formula  space group  method  remark  mixing enthalpy with respect to Cm B3AlP2As2 and Cm B3InP2As2 [meV atom⁻¹]
B6AlInP4As4  P1, #1  PBE  doubtful: it includes the strain energy of another functional's geometry  9.782